Calculated properties

DFT-LDA run on Au₃Ag₂ (space group #12), under biaxial strain of -1.2% in the (001) plane finished: D(E) averaged from about 0.2 eV below to about 0.2 eV above E_F = 0.264 states/eV per atom
WC run on Rh (space group #139) finished: D(E) averaged from about 0.2 eV below to about 0.2 eV above E_F = 1.502 states/eV per atom, average v_F = 5.220 10⁵ m/s
LAK run on La₄As (space group #221) finished: D(E) averaged from about 0.2 eV below to about 0.2 eV above E_F = 1.933 states/eV per atom
HSE06+D3(BJ) run on 1T-ZrTe2 (space group P-3m1), +4.5% uniaxial strain along [1-100], other dimensions held finished: D(E) averaged from about 0.2 eV below to about 0.2 eV above E_F = 0.175 states/eV per atom, average v_F = 4.446 10⁵ m/s, strain energy E_s = 14.36 meV atom⁻¹, uniaxial stress (tension positive) = 3.538 GPa